rhombohedral HgRhF₆ (space group R3̄) was studied in r²SCAN, where its formation energy equals -1.68 eV per atom.
cubic Pb₃MgO (space group Pm3̄m) was studied in r²SCAN, where its formation energy equals -0.29 eV per atom.
orthorhombic Sr₂ZnPBi (space group Cmc2₁) was studied in PBEsol, where its formation energy equals -0.81 eV per atom.
Within PBEsol, hexagonal MgMoN₂ (space group P6₃/mmc) is found to have a formation energy of -1.08 eV per atom.